First-principles data

Task: estimate the PBE+D3(BJ) result for β-indium(II) selenide.
Answer: lattice constant a 4.020 Å, lattice constant c 16.71 Å, density 5.504 g/cm³, mean distance to the nearest neighbour 2.655 Å and mean spacing of the layers 8.357 Å
In the lab, it shows a = 4, c = 16.62 Å (β, exfoliated flakes, X-ray diffraction) and a density of 5.55 g/cm³ (hexagonal).

Q: What does PBE give for H substituting for O (site 6 of 6) in TaNbO5 (P2/m) (5% H)?
A: The lattice constant a is 5.803 Å, the lattice constant b is 3.602 Å, the lattice constant c is 11.93 Å, the mean distance from the doped site to its 2 nearest neighbours is 2.013 Å and the change in volume per atom is -0.249 %.

Q: What does PBEsol give for RbNaH2O2 (Pm)?
A: The lattice constant a is 4.206 Å, the lattice constant b is 4.027 Å and the lattice constant c is 5.922 Å.

Q: What does LDA give for a substitutional Sn impurity at the Al site (Sn_{Al}) (site 5 of 5) in GaAl5N6 (Cm) (with 10% tin)?
A: The lattice constant a is 11.52 Å, the lattice constant b is 3.133 Å, the lattice constant c is 7.478 Å, the mean distance from the doped site to its 4 nearest neighbours is 2.124 Å and the change in volume per atom is 4.335 %.